Computed values

dehydrated amorphous SiO₂ with strained, exposed Si sites and 1.4 free OH/nm², surface Si atom (bonded to 3 O, and to O of the adsorbate; 1.0 Å below the adsorbate-free surface's top heavy atom) beside reacted benzaldehyde (inserted into a surface Si-O bond), at a coverage of 0.69/nm² by r2SCAN on r2SCAN+rVV10 geometries (remark: one small patch, and a learned potential made the glass; the surface is metastable, as it has a lower form; other products may be lower) -> Bader charge of Si (ground state) 3.22 e, Bader charge of Si (with the core hole, counting its charge) 3.45 e
Cl-covered Si(100)-p(2×1) with all dimers doubly occupied (one Cl per dimer Si), surface Si atom (bonded to 3 Si, and to C of the adsorbate; 1.9 Å below the adsorbate-free surface's top heavy atom) beside reacted AlMe2Cl (split into CH3AlCl2 (with Cl from the slab, with no bond to the surface) and CH3 (on Si)), at a coverage of 0.85/nm² by r2SCAN on r2SCAN+rVV10 geometries (remark: other products may be lower) -> Bader charge of Si (ground state) 0.91 e, Bader charge of Si (with the core hole, counting its charge) -0.65 e